The etch step I(g) → I (on its neighbour Si), with the surface's Si-Si parted (the first reaction of I• near the Si-Si chain bond of (*Si)(*SiH)2SiI) on Si(110) covered by 1 ML H (one per top Si atom) (1.25 nm² supercell) was studied in r2SCAN+rVV10, where its length of the Si–I bond formed in the reaction, in the product geometry equals 2.50 Å.